Simulation summary

DFT-PBEsol gives ordered Mo0.5W0.5Si2 (010) [Cmmm, #65] (film thickness 11.7 Å) a calculated band gap of 0.00 eV.

DFT-PBE gives Cs2GeCl6 (111) [Fm-3m, #225] (film thickness 17.1 Å) a calculated band gap of 2.25 eV.